Al-site Ru at the [1-10] symmetric tilt Σ3 (112) grain boundary in CsCl-type RuAl, ground-state site, a single antisite atom per 0.87 nm² by r2SCAN meta-GGA (remark: the host has moments that may be an artifact) → nearest-neighbour Ru-Ru distance of the antisite atom 2.48 Å, minimum Ru-Al separation at the Ru antisite 2.99 Å, QTAIM charge of the Ru antisite atom -0.05 e, Hirshfeld magnetic moment of the Ru antisite 0.00 Bohr magnetons, volume of the Voronoi cell centered on the antisite Ru atom 13.5 Å3